a-InGaZnO4 (cooling rate 270 K/ps), O atom (bonded to 1 In and 3 Zn; 3.00 Å from the defect) at interstitial H (charge -1; as H on metal; nearest metals Ga at 1.6 Å, Zn at 2.3 Å, Zn at 2.5 Å, In at 3.1 Å and Ga at 3.1 Å) | DFT-r2SCAN (remark: such values missed their lab check; a learned potential made the glass; usually not the lowest form at this charge) | ¹⁷O quadrupolar coupling constant C_Q 2.33 MHz | ηQ 0.71